Compound & Symmetry & System & Functional & Remark & ⁶⁹Ga isotropic hyperfine coupling [MHz] & ⁶⁹Ga anisotropic hyperfine parameter b (A∥ = a + 2b) [MHz] \\
\hline
wurtzite GaN & P63mc & vacancy of Ga next to a vacancy of N, charge +3, spin 3/2, about Cs symmetry, nucleus: Ga with 4 N at 1.93 to 1.94 Å, 1.93 Å from the atom with the most spin & DD-PBE0 on HSE06 geometries & a state with opposed spins is lower; the ground state is unsure; the isotropic part lacks core polarization & -37.1 & -0.46 \\